DFT results

Nb4N3 [I4/mmm], Pd on Nb's site, the lowest of the inequivalent sites
functional: PBEsol on r2SCAN geometries
remark: not checked against measurements
defect formation energy of dissolved Pd, chemical potentials fixed by bulk Pd and bulk Nb: 2.85 eV

PtAl2 [Fm-3m, No. 225], F_i, most stable site, F next to 2 Al, host Pt displaced off the lattice sites, F taken from HF with release of H2
functional: RPBE on rescaled r2SCAN geometries
remark: not checked against measurements; the lowest interstitial has a host atom off its site, which may take a high barrier to reach; in the undisturbed crystal it would dissolve less, bind to vacancies more strongly and perhaps move faster
E_sol (no ZPE): 0.86 eV
energy of solution corrected for zero-point vibrations using r2SCAN frequencies: 0.80 eV

WC [P-6m2, No. 187], Pd_C, chemical potentials bounded by the elemental phases or spontaneous vacancy formation, competing compounds not considered
functional: optB86b-vdW on r2SCAN geometries
remark: not checked against measurements
solution energy of Pd under W-rich conditions, relative to bulk Pd: 7.33 eV
solution energy of Pd under C-rich conditions, relative to bulk Pd: 7.82 eV

NbSi2 [P6222, No. 180], Ni_Si
functional: RPBE on r2SCAN geometries
remark: not checked against measurements
defect formation energy of dissolved Ni, chemical potentials fixed by bulk Ni and bulk Si: 0.83 eV

Ti2AlC [P63/mmc, No. 194], Ar bound to the Ti vacancy, Ar coordinated by 5 Ti + 7 Al, with an Al_Ti antisite, including the vacancy formation energy, μ_Ar from Ar gas, μ_Ti of elemental Ti
functional: RPBE on rescaled r2SCAN geometries
remark: not checked against measurements
E_sol (no ZPE): 6.63 eV
energy of solution corrected for zero-point vibrations using r2SCAN frequencies: 6.67 eV

Ta2C [P-3m1, No. 164], Au_C
functional: optB86b-vdW on r2SCAN geometries
remark: not checked against measurements
Au impurity formation energy, referenced to bulk Au and diamond: 7.95 eV

ZrSi2 [Cmcm, No. 63], Cu_Si, lowest-energy inequivalent site, rich limits bounded by the elemental phases or spontaneous vacancy formation, competing compounds not considered
functional: r²SCAN
remark: not checked against measurements
solution energy of Cu under Zr-rich conditions, relative to bulk Cu: -0.76 eV
solution energy of Cu under Si-rich conditions, relative to bulk Cu: 0.03 eV

Ru2Al3 [I4/mmm, No. 139], B_i, B at the most stable site, with 2 Al and 4 Ru neighbors, relative to α-rhombohedral boron
functional: r2SCAN+rVV10 on rescaled r2SCAN geometries
remark: not checked against measurements
E_sol (no ZPE): 1.02 eV

an extra Ca atom in phosphosilicate glass with one P to eight Si, charge +1, Fermi level at mid-gap, mean over cells' lowest sites
functional: PBEsol on r2SCAN geometries
remark: not checked against measurements; the glass is a bond-switching model; charge or spin leaves the guest in some cells
solution energy with respect to elemental bulk Ca: -1.34 eV
E_sol vs. isolated Ca atom: -3.44 eV

an extra W atom in phosphosilicate glass with one P to eight Si, charge +2, Fermi level at mid-gap, mean over cells' lowest sites
functional: HSE06 on r2SCAN geometries
remark: not checked against measurements; the glass is a bond-switching model; this method may prefer other sites
E_sol vs. isolated W atom: -2.26 eV

Mo3Al [Pm-3n, No. 223], W_Al
functional: RPBE on r2SCAN geometries
remark: not checked against measurements
defect formation energy of dissolved W, chemical potentials fixed by bulk W and bulk Al: 1.65 eV

WSi2 [I4/mmm, No. 139], Ge_W, chemical potentials bounded by the elemental phases or spontaneous vacancy formation, competing compounds not considered
functional: PBEsol on r2SCAN geometries
remark: not checked against measurements; may not be converged with the cell's size
solution energy of Ge under W-rich conditions, relative to bulk Ge: 5.24 eV
solution energy of Ge under Si-rich conditions, relative to bulk Ge: 3.90 eV